Within DFT-r2SCAN, Zr at the Zn position in ordered ZnSe0.25S0.75 [P-43m, #215] (ordered phase of the alloy) is found to have a zirconium Bader net charge at a total defect charge of +2 of 2.12 e, a zirconium Bader net charge at a total defect charge of +1 of 1.83 e and a zirconium Bader net charge at a total defect charge of 0 of 1.48 e.